Within HSE06 on r2SCAN geometries, a Zn atom (bonded to 5 O; 3.51 Å from the defect) at interstitial H (charge -1; as H on metal; nearest metals Ga at 1.6 Å, Zn at 1.8 Å, Zn at 2.9 Å, Ga at 3.1 Å and Zn at 3.5 Å) in amorphous InGaZnO4 (a-InGaZnO4) (remark: such values missed their lab check; a learned potential made the glass; usually not the lowest form at this charge; includes a lasting rearrangement of the glass) is found to have a ⁶⁷Zn quadrupole coupling constant (C_Q) of -9.5 MHz.
A Zn atom (bonded to 4 O at 1.95 to 2.15 Å) in a-GaZnO (Ga:Zn = 1:2) (quenched sample no. 1, free of defects) was studied in HSE06 on r2SCAN geometries (remark: such values missed their lab check; a learned potential made the glass), where its ⁶⁷Zn quadrupole coupling constant (C_Q) equals 23.8 MHz.
A Zn atom (bonded to 4 O; 3.18 Å from the defect) at an O vacancy holding two H (charge +2; as one H on metal and a hydroxyl; the missing O was bonded to 1 In and 3 Zn; nearest metals Zn at 2.0 Å, Zn at 2.3 Å, Zn at 2.4 Å, In at 2.4 Å and Zn at 3.2 Å) in a-InZnO (In:Zn = 1:3) was studied in HSE06 on r2SCAN geometries (remark: such values missed their lab check; a learned potential made the glass), where its ⁶⁷Zn quadrupole coupling constant (C_Q) equals 22.2 MHz.
Within r²SCAN, a Zn atom (bonded to 5 O at 2.05 to 2.22 Å) in amorphous indium gallium zinc oxide with an atomic ratio of In:Ga:Zn = 4:2:3 (quenched sample no. 2, free of defects) (remark: such values missed their lab check; a learned potential made the glass; the sign means little, as η is near 1) is found to have a ⁶⁷Zn quadrupole coupling constant (C_Q) of -9.5 MHz and a quadrupolar asymmetry of 0.94.
Within HSE06 on r2SCAN geometries, a Zn atom (bonded to 4 O; 3.40 Å from the defect) at an O vacancy (charge +2; the missing O was bonded to 2 In and 1 Ga; nearest metals In at 2.2 Å, Ga at 2.5 Å, In at 2.5 Å, Zn at 3.4 Å and In at 3.9 Å) in amorphous In-Ga-Zn oxide (In:Ga:Zn = 1:1:2) (remark: such values missed their lab check; a learned potential made the glass; includes a lasting rearrangement of the glass) is found to have a ⁶⁷Zn quadrupole coupling constant (C_Q) of 20.0 MHz.
A Zn atom (bonded to 4 O at 1.92 to 2.05 Å) in amorphous In-Ga-Zn oxide (In:Ga:Zn = 1:1:4) (defect-free, quenched sample 3) was studied in LAK on r2SCAN geometries (remark: such values missed their lab check; a learned potential made the glass), where its ⁶⁷Zn quadrupole coupling constant (C_Q) equals 16.0 MHz.
Within r²SCAN, a Zn atom (bonded to 4 O; 3.61 Å from the defect) at interstitial H (charge +1; as a hydroxyl; nearest metals Zn at 2.6 Å, Ga at 2.7 Å, Zn at 2.8 Å, Zn at 2.8 Å and In at 2.9 Å) in amorphous In-Ga-Zn oxide (In:Ga:Zn = 5:1:6) (remark: such values missed their lab check; a learned potential made the glass) is found to have a ⁶⁷Zn quadrupole coupling constant (C_Q) of -16.8 MHz and a quadrupolar asymmetry of 0.83.
Within r²SCAN, a Zn atom (bonded to 4 O; 2.91 Å from the defect) at interstitial H (charge +1; as a hydroxyl; nearest metals In at 2.6 Å, Zn at 2.7 Å, In at 2.7 Å, Ga at 2.7 Å and In at 2.8 Å) in amorphous In-Ga-Zn oxide (In:Ga:Zn = 3:1:1) (remark: such values missed their lab check; a learned potential made the glass; the sign means little, as η is near 1) is found to have a ⁶⁷Zn quadrupole coupling constant (C_Q) of 15.8 MHz and a quadrupolar asymmetry of 0.99.
A Zn atom (bonded to 4 O at 1.90 to 2.01 Å) in amorphous indium gallium zinc oxide with an atomic ratio of In:Ga:Zn = 5:1:3 (quenched sample no. 2, free of defects) was studied in LAK on r2SCAN geometries (remark: such values missed their lab check; a learned potential made the glass), where its ⁶⁷Zn quadrupole coupling constant (C_Q) equals 17.1 MHz.
A Zn atom (bonded to 4 O; 2.63 Å from the defect) at interstitial H (charge -1; as a hydroxyl; nearest metals Zn at 2.4 Å, Zn at 2.4 Å, Zn at 2.6 Å, In at 2.9 Å and In at 3.0 Å) in amorphous indium gallium zinc oxide with an atomic ratio of In:Ga:Zn = 2:1:2 was studied in r²SCAN (remark: such values missed their lab check; a learned potential made the glass; it may ionize in a larger cell; metals trap two of the electrons, and in HSE06 such forms are almost never as stable as charge +1; includes a lasting rearrangement of the glass), where its ⁶⁷Zn quadrupole coupling constant (C_Q) equals -11.8 MHz and its quadrupolar asymmetry equals 0.85.
A Zn atom (bonded to 5 O; 3.93 Å from the defect) at interstitial H (charge -1; as H on metal; nearest metals Ga at 1.6 Å, Ga at 2.4 Å, Ga at 2.9 Å, Ga at 3.0 Å and Zn at 3.1 Å) in a-GaZnO (Ga:Zn = 5:1) was studied in LAK on r2SCAN geometries (remark: such values missed their lab check; a learned potential made the glass; usually not the lowest form at this charge), where its ⁶⁷Zn quadrupole coupling constant (C_Q) equals 9.6 MHz.
Within LAK on r2SCAN geometries, a Zn atom (bonded to 4 O; to 5 O without the defect; 2.25 Å from the defect) at an O vacancy holding one H (charge +1; as H on metal; the missing O was bonded to 2 Ga and 1 Zn; nearest metals Ga at 1.8 Å, Zn at 2.3 Å, Ga at 2.3 Å, Zn at 3.1 Å and Ga at 3.1 Å) in amorphous indium gallium zinc oxide with an atomic ratio of In:Ga:Zn = 1:3:6 (remark: such values missed their lab check; a learned potential made the glass) is found to have a ⁶⁷Zn quadrupole coupling constant (C_Q) of 22.3 MHz.
Within r²SCAN, a Zn atom (neighbours O at 1.92, 1.93 and 1.96 Å; H at 1.64 Å; nearest metal Ga at 2.99 Å; 1.64 Å from the defect) at interstitial H (charge -1; as H on metal; nearest metals Zn at 1.6 Å, In at 1.8 Å, In at 3.2 Å, In at 3.4 Å and Ga at 3.5 Å) in amorphous In-Ga-Zn oxide (In:Ga:Zn = 2:1:1) (remark: such values missed their lab check; a learned potential made the glass; usually not the lowest form at this charge; includes a lasting rearrangement of the glass) is found to have a ⁶⁷Zn quadrupole coupling constant (C_Q) of 11.3 MHz and a quadrupolar asymmetry of 0.80.
A Zn atom (bonded to 5 O; 2.98 Å from the defect) at an O vacancy holding two H (charge 0; as two H on metals; the missing O was bonded to 2 Ga and 2 Zn; nearest metals Ga at 1.9 Å, Zn at 2.3 Å, Zn at 2.7 Å, Zn at 3.0 Å and Ga at 3.0 Å) in a-GaZnO (Ga:Zn = 1:1) was studied in HSE06 on r2SCAN geometries (remark: such values missed their lab check; a learned potential made the glass), where its ⁶⁷Zn quadrupole coupling constant (C_Q) equals -16.2 MHz.
Within r²SCAN, a Zn atom (bonded to 5 O; to 6 O without the defect; 2.51 Å from the defect) at an O vacancy (charge +2; the missing O was bonded to 2 In and 2 Zn; nearest metals Zn at 2.5 Å, Zn at 2.5 Å, In at 2.5 Å, In at 3.0 Å and Zn at 3.1 Å) in amorphous indium gallium zinc oxide with an atomic ratio of In:Ga:Zn = 2:1:3 (remark: such values missed their lab check; a learned potential made the glass) is found to have a ⁶⁷Zn quadrupole coupling constant (C_Q) of 20.9 MHz and a quadrupolar asymmetry of 0.51.
A Zn atom (bonded to 4 O; 3.76 Å from the defect) at an O vacancy (charge +2; the missing O was bonded to 2 In and 1 Ga; nearest metals In at 2.0 Å, In at 2.2 Å, Ga at 2.3 Å, In at 3.6 Å and Zn at 3.8 Å) in amorphous indium gallium zinc oxide with an atomic ratio of In:Ga:Zn = 10:1:1 was studied in LAK on r2SCAN geometries (remark: such values missed their lab check; a learned potential made the glass; includes a lasting rearrangement of the glass), where its ⁶⁷Zn quadrupole coupling constant (C_Q) equals 27.1 MHz.
Within LAK on r2SCAN geometries, a Zn atom (bonded to 4 O; 3.91 Å from the defect) at an O vacancy (charge +2; the missing O was bonded to 4 Zn; nearest metals Zn at 2.1 Å, Zn at 2.5 Å, Zn at 2.6 Å, Zn at 2.7 Å and Zn at 3.7 Å) in amorphous In-Zn oxide (In:Zn = 1:5) (remark: such values missed their lab check; a learned potential made the glass; includes a lasting rearrangement of the glass) is found to have a ⁶⁷Zn quadrupole coupling constant (C_Q) of -20.3 MHz.
Within r2SCAN with semicore states, a Zn atom (bonded to 4 O at 1.90 to 2.05 Å) in amorphous indium gallium zinc oxide with an atomic ratio of In:Ga:Zn = 2:2:1 (quenched sample no. 8, free of defects) (remark: such values missed their lab check; a learned potential made the glass) is found to have a ⁶⁷Zn quadrupole coupling constant (C_Q) of 26.0 MHz.
Within LAK on r2SCAN geometries, a Zn atom (bonded to 5 O; to 4 O without the defect; 3.38 Å from the defect) at interstitial H (charge -1; as H on metal; nearest metals Ga at 1.7 Å, In at 2.1 Å, In at 2.4 Å, Zn at 2.8 Å and In at 3.0 Å) in amorphous In-Ga-Zn oxide (In:Ga:Zn = 1:2:1) (remark: such values missed their lab check; a learned potential made the glass; usually not the lowest form at this charge; includes a lasting rearrangement of the glass; the sign means little, as η is near 1) is found to have a ⁶⁷Zn quadrupole coupling constant (C_Q) of 24.6 MHz.
Within r²SCAN, a Zn atom (bonded to 4 O at 1.93 to 2.05 Å) (the higher in coupling of 2 such) in a-GaZnO (Ga:Zn = 1:5) (quenched sample no. 2, free of defects) (remark: such values missed their lab check; a learned potential made the glass) is found to have a ⁶⁷Zn quadrupole coupling constant (C_Q) of 21.2 MHz and a quadrupolar asymmetry of 0.73.
Within LAK on r2SCAN geometries, a Zn atom (bonded to 5 O; 2.75 Å from the defect) at interstitial H (charge +1; as a hydroxyl; nearest metals Zn at 2.4 Å, Zn at 2.6 Å, Zn at 2.6 Å, In at 2.7 Å and Zn at 2.8 Å) in a-InZnO (In:Zn = 1:2) (remark: such values missed their lab check; a learned potential made the glass) is found to have a ⁶⁷Zn quadrupole coupling constant (C_Q) of 21.9 MHz.
Within LAK on r2SCAN geometries, a Zn atom (bonded to 4 O at 1.89 to 2.09 Å) in amorphous In-Ga-Zn oxide (In:Ga:Zn = 3:1:2) (defect-free, quenched sample 1) (remark: such values missed their lab check; a learned potential made the glass) is found to have a ⁶⁷Zn quadrupole coupling constant (C_Q) of 29.8 MHz.